Calculated properties

Within r²SCAN, Te-site-doped ZnTe (F-43m) with 5.6×10²⁰ Cl atoms per cm³ (3.12% of that sublattice) (ordered neutral dopants, undoped-host lattice (r2SCAN+rVV10), site sym. -43m) (remark: not checked against measurements) is found to have an avg. NN bond length at the Cl atom of 2.618 angstrom, an off-centre displacement of chlorine of 0.00 angstrom and an average first-nearest-neighbor (1NN) distance at the host site prior to substitution of 2.633 angstrom.